According to r2SCAN, Mg6CBi2 in Fm-3m has a bulk modulus of 52 GPa. At the r2SCAN+rVV10 level, MoS4 in P2/m shows a net moment of 0.00 μB per atom. According to r2SCAN+D4, BiAsO3 in P-1 has an energy of formation of -1.36 eV per atom. At the r2SCAN+rVV10 level, Ba5Zr2Ti2WN10 in P4 shows a net moment of 0.00 μB per atom. According to r2SCAN, Cu2In3Sn in Pn-3m has a root-mean-square Fermi velocity of 12.08 10⁵ m/s, a plasma frequency along a of 7.32 eV, a plasma frequency along b of 7.32 eV and a plasma frequency along c of 7.32 eV. According to r2SCAN, the LiCuAl4 (116) surface in I4/mmm has a work function of 4.09 eV. At the derived from AMSET without the carriers' screening of phonons (r2SCAN's bands fitted to HSE06's, with spin-orbit coupling), and from the phonons' Boltzmann equation (r2SCAN+rVV10) level, Te8S in C2 (temperature: 300) shows a peak figure of merit with electrons at 900 K for the lattice scaled from 300 K of 2.22. At the evGW0 level, K2Sn2O3 in I213 shows a theoretical band gap of 2.76 eV.